Simulation summary

BaIr (No. 194)
functional: r2SCAN meta-GGA
400–700 nm absorption cross section per volume of a sphere in water in the small-particle limit: 8.9 μm²/μm³
700–1350 nm absorption cross section per volume of a sphere in water in the small-particle limit: 4.8 μm²/μm³

BaAuSb3 (No. 11)
functional: r2SCAN+rVV10
Vzz at the Ba nucleus: -4.45 ×10²¹ V/m²
EFG asymmetry parameter η at the Ba site: 0.14
size of the Ba NMR quadrupolar coupling CQ: 25.4 MHz
highest nuclear quadrupole resonance frequency of barium: 12.7 MHz

MgFeSn2O6 (No. 1)
functional: r2SCAN+U
stiffness coefficient c45: -7.2 GPa
stiffness coefficient c46: -0.2 GPa
stiffness coefficient c56: -8.3 GPa

Pd6Au2Sb (No. 12)
functional: r2SCAN meta-GGA
ρλ along the worst axis: 16.8 ×10⁻¹⁶ Ω m²

K4PaNb3O12 (Im-3m)
functional: r2SCAN+SOC
spin-splitting parameter α of the conduction band: 0.00 eV Å

TaNb2W2 (No. 63)
functional: r2SCAN meta-GGA
G: 56.9 GPa
Young modulus: 158 GPa
Poisson's ratio (μ): 0.39
calculated density: 14.3 g/cm³
bulk modulus: 230 GPa
AU: 0.50

Na2TlBiBr6 (R3)
functional: HSE06 hybrid DFT
calculated minimum direct band gap: 3.77 eV
calculated electronic band gap Eg with SOC included: 2.54 eV
calculated smallest direct gap including spin–orbit coupling (SOC): 2.55 eV

Ba3AlP3 (No. 64)
functional: r2SCAN+rVV10
occupation n_5p per Ba atom: 6.0
barycentre of the filled part of the Ba 5p band referenced to the valence band edge Ev: -13.12 eV
occupation n_3p per Al atom: 2.0
occupation n_3p per P atom: 4.7
barycentre of the filled part of the P 3p band referenced to the valence band edge Ev: -1.41 eV

Y5P4Se (No. 71)
functional: r2SCAN meta-GGA
occupation n_4d per Y atom: 2.0
occupation n_3p per P atom: 4.0
centre of gravity of the occupied P 3p states with respect to the Fermi energy: -2.94 eV
occupation n_4p per Se atom: 4.7
centre of gravity of the occupied Se 4p states with respect to the Fermi energy: -4.65 eV

La2Rh4CuSb3 (P-4m2)
functional: r2SCAN meta-GGA
lightness (L*): 75
CIELAB a*: 0.00
b* value: 1
chroma (C*ab): 1

YbInBr4 (No. 10)
functional: r2SCAN+rVV10
minimum ytterbium–bromine bond distance d_min: 2.80 Å
minimum indium–bromine bond distance d_min: 3.04 Å

lanthanum oxyselenide (La2O2Se) (No. 164)
functional: r2SCAN meta-GGA
⟨V_Bader⟩(La): 19.9 Å^3
⟨V_Bader⟩(O): 15.6 Å^3
⟨V_Bader⟩(Se): 33.0 Å^3

CaCuAgGe2 (No. 119)
functional: r2SCAN meta-GGA
avg. Bader charge (Ca): 1.42 e
avg. Bader charge (Cu): -0.07 e
avg. Bader charge (Ag): -0.33 e
avg. Bader charge (Ge): -0.51 e

SrCrAsO6 (No. 149)
functional: r2SCAN+U
occupation n_2p per O atom: 4.9
barycentre of the filled part of the O 2p band referenced to the valence band edge Ev: -2.91 eV

SrCeEuNbO6 (No. 2)
functional: r2SCAN+U
minimum niobium–oxygen bond distance d_min: 2.00 Å
minimum cerium–oxygen bond distance d_min: 2.35 Å
minimum europium–oxygen bond distance d_min: 2.45 Å
minimum strontium–oxygen bond distance d_min: 2.48 Å

Sc3PdN (No. 63)
functional: r2SCAN meta-GGA
unscreened plasma frequency: 2.70 eV
RMS Fermi velocity: 2.81 ×10⁵ m/s
figure of merit ρ0λ: 20.3 ×10⁻¹⁶ Ω m²
lowest plasma frequency ωp: 1.74 eV
plasma frequency along the direction where it is highest: 3.56 eV
ρλ product along the best axis: 12.7 ×10⁻¹⁶ Ω m²